crystal	functional	d(P_ads–Al_surf), shortest [Å]	d(P_ads–Cu_surf), shortest [Å]
atomic P adsorbed on Al/Cu-terminated θ-CuAl2(101)	rev-vdW-DF2	2.43	2.46